DFT results

Q: What does r²SCAN give for Rh5Ti2Ge (space group Pbam)?
A: The quadrupole coupling size (Ge) is 28.7 MHz and the highest NQR line (Ge) is 4.71 MHz.

Q: What does r²SCAN give for InRu3Hf2 (space group P4/mmm)?
A: The reflectance (450 nm) is 48 %, the reflectance (550 nm) is 48 %, the reflectance (633 nm) is 46 % and the reflectance (650 nm) is 46 %.